DFT results

Compound; Case; Method; Remark; ¹⁷O quadrupolar coupling constant C_Q [MHz]; Quadrupolar asymmetry parameter ηQ
non-crystalline InGaZnO4 formed by cooling at 3 kelvin per picosecond; "O atom (bonded to 1 In, 1 Ga and 1 Zn; 2.97 Å from the defect) at an O vacancy (charge +2; the missing O was bonded to 2 In, 1 Ga and 1 Zn; nearest metals In at 2.3 Å, Zn at 2.4 Å, In at 2.4 Å, Ga at 2.7 Å and Zn at 3.2 Å)"; DFT (r2SCAN); "such values missed their lab check; a learned potential made the glass"; 5.15; 0.74